Computed values

- InGaSe2 [P3m1], sheet, 2 layers: PBE+D3(BJ) ⟨d_NN⟩ 2.571 Å, vertical height h between the lowest and highest atoms 13.30 Å, mean interlayer d-spacing 8.070 Å